DFT results

Q: What does r2SCAN+rVV10 give for initially bare Mo(100), after adsorbing 7.6 H per nm² (0.79 nm² cell) (remark: r2SCAN+rVV10's magnetism here may be an artefact)?
A: The mean Bader charge of added H bonded to 2 Mo is -0.47 e and the mean H-Mo bond length for added H bonded to 2 Mo is 1.892 angstrom.

Task: estimate the r2SCAN+rVV10 result for the HfN(100) surface carrying 14.7 adsorbed fluorine atoms per nm², with no adsorbates beforehand (0.81 nm² slab cell) (remark: a rebuilt layer, which a real surface needn't reach; r2SCAN+rVV10's magnetism here may be an artefact).
Answer: mean Bader charge of added F bonded to 2 Hf -0.74 e and mean F-Hf bond length for added F bonded to 2 Hf 2.096 angstrom

Q: What does r2SCAN+rVV10 give for low quartz SiO2(0001) with 9.7 F per square nanometre plus 0.7 adsorbed HF per square nanometre (1.44 nm² slab cell) (remark: a rebuilt layer, which a real surface needn't reach)?
A: The mean Bader charge of added F bonded to 1 Si is -0.87 e and the mean F-Si bond length for added F bonded to 1 Si is 1.572 angstrom.

Task: estimate the r2SCAN+rVV10 result for Cu2O(111) (initially clean) + 7.3 HBr(ads) per nm² (1.24 nm² slab cell) (remark: a rebuilt layer, which a real surface needn't reach).
Answer: mean Bader charge of added Br bonded to 2 Cu -0.51 e and mean Br-Cu bond length for added Br bonded to 2 Cu 2.369 angstrom

Q: What does r2SCAN+rVV10 give for initially clean monoclinic WO3(001) with 1.8 HBr per nm² adsorbed (1.08 nm² slab cell)?
A: The mean Bader charge of added H bonded to 1 O is 0.64 e and the mean H-O bond length for added H bonded to 1 O is 0.978 angstrom.

Q: What does r2SCAN+rVV10 give for 0.5 S-for-O substitutions per nm² on initially bare bixbyite Y2O3(111) (1.94 nm² slab cell)?
A: The mean Bader charge of added S bonded to 3 Y is -1.39 e and the mean S-Y bond length for added S bonded to 3 Y is 2.695 angstrom.

Task: estimate the r2SCAN+rVV10 result for initially clean Si(111)-(2×2) adatom–rest-atom surface after adsorption of 5.2 Cl atoms per nm² (1.53 nm² slab cell) (remark: a rebuilt layer, which a real surface needn't reach).
Answer: mean Bader charge of added Cl bonded to 1 Si -0.76 e and mean Cl-Si bond length for added Cl bonded to 1 Si 2.070 angstrom

Task: estimate the r2SCAN+rVV10 result for the surface formed by adsorbing HCl on bare rutile GeO2(110) at an areal density of 5.6 nm⁻² (1.07 nm² slab cell) (remark: sensitive to the slab's thickness).
Answer: mean Bader charge of added Cl bonded to 1 Ge -0.57 e and mean Cl-Ge bond length for added Cl bonded to 1 Ge 2.253 angstrom